Calculated properties

HSE06 gives Taᵢ in M-TaYO₄ (C2/c, no. 15) (remark: further charges may be stable) a transition level above valence band (+5/+3) of 3.03 eV, a transition level below conduction band (+5/+3) of 2.68 eV, a transition level above valence band (+3/+1) of 3.66 eV, a transition level below conduction band (+3/+1) of 2.05 eV, a transition level above valence band (+1/0) of 4.45 eV and a transition level below conduction band (+1/0) of 1.27 eV.
r2SCAN predicts that Vac_As× in chalcopyrite ZnSiAs₂ (As-rich conditions) has a formation energy of 3.2 eV.
r2SCAN gives a (101̄1)-oriented surface of PbSb2O6-type SrSb₂O₆ (P3̄1m, no. 162) (terminated by O over O and Sb, from the bulk band edges) an electron affinity of 4.2 eV.
r2SCAN with HSE06 band edges predicts that Ho_Zn in ordered ZnSe₀.₇₅S₀.₂₅ (R3m, no. 160) (3a position with (x, y, z) = (0, 0, 0.74)) (remark: 4f levels left out) has a transition level above valence band (+1/0) of 2.45 eV and a transition level below conduction band (+1/0) of 0.02 eV.
r2SCAN+rVV10 predicts that a (101̄1)-oriented surface of InBiS₂ (R3̄m, no. 166) (terminated by half a layer of Bi over S) has a work function of 5.2 eV.
r2SCAN predicts that a (0001)-oriented surface of Ga₂Sr (P6/mmm, no. 191) (terminated by half a layer of Sr over 2 Ga) has a work function of 1.7 eV.
r2SCAN+rVV10 gives ordered GeTe₀.₈S₀.₂ (Imm2, no. 44) a formation energy of 0.0 eV/atom.
r2SCAN gives a (001)-oriented surface of Sn₂ZnCdCu₄S₈ (P4̄2m, no. 111) (terminated by half a layer of Cu over 2 S and ZnSn, from the bulk band edges) an ionization energy of 4.9 eV.
r2SCAN predicts that a (110)-oriented surface of WCaON₂ (Pmc2₁, no. 26) (terminated by O over N) has a tensile surface stress averaged over directions of 1.9 N/m.
Measurements on VSi2 (P6222) find a work function of 3.2 eV (298 K). r2SCAN gives a (101̄0)-oriented surface of C40 VSi₂ (terminated by 2 Si over Si) a work function of 4.4 eV.
HSE06 gives V migration by the interstitial mechanism in LaAlO3 (R-3c) (rhombohedral, charge +2, unpaired electrons: 3) a migration barrier (along [1 2 -1]) of 0.86 eV.
r2SCAN predicts that a (100)-oriented surface of layered perovskite MgRb₂F₄ (terminated by MgRb2F4 over MgRb2F4, from the bulk band edges) has an ionization energy of 7.0 eV.